DFT results

Task: estimate the r2SCAN meta-GGA result for As₄CaPd₆ (space group P6̄m2, #187).
Answer: formation energy from the elements -0.6 eV per atom

Task: estimate the r2SCAN meta-GGA result for CoLa₆Sn₂ (space group Fm3̄m, #225).
Answer: formation energy from the elements -0.5 eV per atom

Task: estimate the r2SCAN meta-GGA result for Fe₄Si₂Y (space group Pnnm, #58).
Answer: formation energy from the elements -0.4 eV per atom

Q: What does r2SCAN+rVV10 give for HgZnPb2Sb4 (space group I-4)?
A: The formation energy from the elements is 0.1 eV per atom.

Q: What does r2SCAN+rVV10 give for tin(IV) sulfide (SnS₂) (space group Fd3̄m, #227)?
A: The formation energy from the elements is -0.5 eV per atom.
In experiments on SnS2 (P-3m1), the formation enthalpy is -153.6 kJ/mol, or -0.5307 eV/atom (298 K).

Q: What does r2SCAN+rVV10 give for NiTaTe₂ (space group Pmna, #53)?
A: The formation energy from the elements is -0.4 eV per atom.

Task: estimate the r2SCANh result for wurtzite-derived zinc titanium nitride.
Answer: formation energy from the elements -1.1 eV per atom

Q: What does r2SCAN meta-GGA give for Bi7Al16NbSe32 (space group I4)?
A: The formation energy from the elements is -0.9 eV per atom.

Q: What does r2SCAN meta-GGA give for CuSi₃₁Y₁₆ (space group Fmm2, #42)?
A: The formation energy from the elements is -0.6 eV per atom.

Q: What does r2SCAN meta-GGA give for nickel niobate (NiNb₂O₆) (space group P4₂/mnm, #136)?
A: The formation energy from the elements is -2.5 eV per atom.

Q: What does r2SCAN meta-GGA give for BaP₂Zn₂ (space group I4/mmm, #139)?
A: The formation energy from the elements is -0.8 eV per atom.

Task: estimate the r2SCAN meta-GGA result for La6Fe9Al5 (space group I4/mcm).
Answer: formation energy from the elements -0.2 eV per atom

Task: estimate the r2SCAN meta-GGA result for CuEr₂Ni (space group Amm2, #38).
Answer: formation energy from the elements -0.4 eV per atom

Task: estimate the r2SCAN+U result for PbTi2O5 (space group Pmmn).
Answer: formation energy from the elements -2.8 eV per atom

Q: What does r2SCAN meta-GGA give for Hf₂Ni₂Pd (space group P4/mbm, #127)?
A: The formation energy from the elements is -0.6 eV per atom.

Q: What does r2SCAN meta-GGA give for IrNiPr₂ (space group P2₁/m, #11)?
A: The formation energy from the elements is -0.5 eV per atom.